## P42/nmc tetragonal ZrO2, Gd on 6.25% of cation sites, compensating O vacancies on 1.56% of O sites, Zr30Gd2O63 SQS supercell, one configuration, matched to the polar phase's (111) plane at +3% biaxial strain, own lowest-energy orientation
HSE06 on r2SCAN+rVV10 geometries results
remark: the same calculation in r2SCAN+rVV10 missed its lab check; the tetragonal cell is distorted, and is tetragonal only on average
energy relative to the monoclinic film: 16.3 meV per formula unit

## aluminum-doped Hf0.5Zr0.5O2, antipolar orthorhombic phase (Pbca), 6.25% of cation sites doped, 1.56% of oxygen sites vacant as compensation, Hf15Zr15Al2O63 SQS supercell, one configuration, matched to the polar phase's (111) plane at +3% biaxial strain, own lowest-energy orientation
HSE06 on r2SCAN+rVV10 geometries results
remark: not checked against measurements
energy relative to the monoclinic film: 50.7 meV per formula unit

## antipolar orthorhombic (Pbca) Hf0.5Zr0.5O2 with Si on 6.25% of the cation sites, clamped to the polar phase's (001) plane at -1% biaxial strain, in its own lowest orientation, one quasi-random Hf15Zr15Si2O64 cell
r2SCAN+rVV10 results
remark: not checked against measurements; the monoclinic phase is strongly distorted
energy relative to the monoclinic film: 28.0 meV per formula unit

## P42/nmc tetragonal HfO2, Al on 6.25% of cation sites, compensating O vacancies on 1.56% of O sites, Hf30Al2O63 SQS supercell, one configuration, matched to the polar phase's (001) plane at +3% biaxial strain, own lowest-energy orientation
r2SCAN+rVV10 results
remark: this method missed its lab check; the tetragonal cell is distorted, and is tetragonal only on average
energy relative to the monoclinic film: 112.0 meV per formula unit

## silicon-doped ZrO2 in the polar Pca2_1 phase, Si on 6.25% of cation sites, Zr30Si2O64 SQS supercell, one configuration, matched to the polar phase's (001) plane at 0% biaxial strain, own lowest-energy orientation
HSE06 on r2SCAN+rVV10 geometries results
remark: not checked against measurements
energy relative to the monoclinic film: 39.6 meV per formula unit

## gallium-doped Hf0.5Zr0.5O2, antipolar orthorhombic phase (Pbca), 6.25% of cation sites doped, 1.56% of oxygen sites vacant as compensation, Hf15Zr15Ga2O63 SQS supercell, one configuration, matched to the polar phase's (001) plane at +3% biaxial strain, own lowest-energy orientation
GGA-PBEsol results
remark: not checked against measurements
energy relative to the monoclinic film: 101.1 meV per formula unit

## P42/nmc tetragonal ZrO2, Al on 6.25% of cation sites, compensating O vacancies on 1.56% of O sites, Zr30Al2O63 SQS supercell, one configuration, matched to the polar phase's (111) plane at +3% biaxial strain, own lowest-energy orientation
r2SCAN+rVV10 results
remark: this method missed its lab check; the tetragonal cell is distorted, and is tetragonal only on average
energy relative to the monoclinic film: 5.1 meV per formula unit